At the r²SCAN+rVV10 level, the reaction Zr-O + HCl → Zr-Cl + H-O of one molecule with one Zr-O bond in amorphous ZrO2 network (before exposure to the molecule, at a single typical 2.18 Å bond, target Zr 7-fold coordinated by O, leaving O 3-fold by Zr at 102° and 103° to the bond) (remark: a learned potential made the glass) shows a Bader effective charge of the Zr being attacked of 2.66 e and a Bader effective charge of the departing O atom of -1.29 e.